When hexagonal GaBS2 (P6_3mc) is calculated with r²SCAN+rVV10, the barrier to sliding is 1.33 meV/Å² and the barrier to sliding, at the harder gap if there are two is 1.33 meV/Å².